Computed values

compound  space group  theory  result
InSn2TaO6  Fm-3m  r2SCAN meta-GGA  formation energy -1.88 eV/atom
NbTaTe<sub>4</sub>  R3m  rVV10  bulk modulus 39 GPa